Calculations on HgSnTi2 (space group Pmmm) with DFT (PBEsol) yield a formation energy of -0.26 eV/atom.

With PET-MAD-S 1.6+D3(BJ) (machine-learned potential), we obtain for a 2D sheet of In2SeTe (space group R3m) (1-layer-thick film) a formation energy of -0.48 eV/atom.

Calculations on a 2D sheet of Cl6FeSc (space group R3) (1-layer-thick film) with DFT (PBEsol) (remark: doubtful: it includes the strain energy of another functional's geometry) yield a formation energy of -1.47 eV/atom.

With DFT-LDA, we obtain for AgCuTi2 (space group P4mm) (remark: doubtful: it includes the strain energy of another functional's geometry) a formation energy of -0.12 eV/atom.

With DFT (r2SCAN), we obtain for Al4AsGaP4 (space group R3m) a formation energy of -0.67 eV/atom.

Calculations on HfNi2GaAs (space group I4mm) with DFT (PBE) yield a formation energy of -0.45 eV/atom.

With DFT (PBE), we obtain for orthorhombic CrVO4 (space group Cmcm) (remark: doubtful: it includes the strain energy of another functional's geometry) a formation energy of -2.27 eV/atom.

With DFT (r2SCAN), we obtain for C3GeSi4 (space group P3m1) (remark: doubtful: it includes the strain energy of another functional's geometry) a formation energy of 0.03 eV/atom.

Calculations on Al3BGa3In2N12Sc3 (space group P3) with BLYP (remark: doubtful: it includes the strain energy of another functional's geometry) yield a formation energy of -1.05 eV/atom.

Calculations on GeO2 (space group P6422) with DFT (PBEsol) yield a formation energy of -1.55 eV/atom. In experiments on GeO2 (amorphous), the formation enthalpy is -540 kJ/mol.

With DFT (r2SCAN), we obtain for zinc-blende AlP (space group F-43m) a formation energy of -0.76 eV/atom. When it is measured, the formation enthalpy is -166.5 kJ/mol, or -0.8628 eV/atom (single crystal, 298 K).

With SevenNet-0 (machine-learned potential), we obtain for BiO7SbSn2 (space group Imma) a formation energy of -1.47 eV/atom.

With PET-OMat-S (machine-learned potential), we obtain for a 2D sheet of Pt2S4Se3Sn2Te a formation energy of -0.34 eV/atom.

Calculations on C2NbSc (space group R-3m) with DFT (PBEsol) (remark: doubtful: it includes the strain energy of another functional's geometry) yield a formation energy of -0.68 eV/atom.

Calculations on Ga2AsSb (space group P3m1) with r2SCAN+rVV10 (remark: doubtful: it includes the strain energy of another functional's geometry) yield a formation energy of -0.26 eV/atom.

With DFT-LDA, we obtain for Ga2In2Se3Te (space group P3m1) (remark: doubtful: it includes the strain energy of another functional's geometry) a formation energy of -0.40 eV/atom.

Calculations on WHfSe4 (space group Cm) with optB88-vdW yield a formation energy of -0.81 eV/atom.

With DFT (PBEsol), we obtain for Al2In3N6Sc (space group C2/m) a formation energy of -0.63 eV/atom.

Calculations on AlGa3O6 (space group Pm) with DFT (PBEsol) yield a formation energy of -2.15 eV/atom.

With DFT (PBEsol), we obtain for AlAs4GaIn2 (space group Pmm2) a formation energy of -0.26 eV/atom.

With PET-OMat-S (machine-learned potential), we obtain for Ca4Sb2Se (space group P-6m2) a formation energy of -1.16 eV/atom.

With SevenNet-0 (machine-learned potential), we obtain for Al3In (space group Pm-3m) a formation energy of 0.16 eV/atom.

Calculations on a 2D sheet of S2TaTe2W (space group Cm) (1-layer-thick film) with PET-OMAD-S (machine-learned potential) (remark: doubtful: it includes the strain energy of another functional's geometry) yield a formation energy of -0.55 eV/atom.

Calculations on InN6Sc5 (space group P-3m1) with WC (remark: doubtful: it includes the strain energy of another functional's geometry) yield a formation energy of -1.72 eV/atom.

With PBE+D3(BJ), we obtain for MoS4Ta (space group Cm) a formation energy of -1.08 eV/atom.

Calculations on Al2AsP (space group P21/m) with PET-OMAD-S (machine-learned potential) yield a formation energy of -0.23 eV/atom.

Calculations on Cd2S5SeTe2Zn6 (space group Cmm2) with PBE+D3(BJ) yield a formation energy of -0.68 eV/atom.

Calculations on alpha-Al2S4Zn with MACE-MPA-0 (machine-learned potential) yield a formation energy of -1.03 eV/atom.

With rev-vdW-DF2, we obtain for a sheet of W2S3Se (space group Cm) (1 layer) a formation energy of -0.84 eV/atom.

Calculations on a 2D sheet of Bi2Sb2SeTe5 (space group P2/m) (1-layer-thick film) with PBE+D3(BJ) yield a formation energy of -0.12 eV/atom.

With PET-OMat-S (machine-learned potential), we obtain for AgInTe2 (space group R3m) a formation energy of -0.25 eV/atom. Experiment gives AgInTe2 (I-42d) a formation enthalpy of -123 kJ/mol.

With PET-OMat-S (machine-learned potential), we obtain for Ir2NiRuSi8 (space group P2/m) a formation energy of -0.42 eV/atom.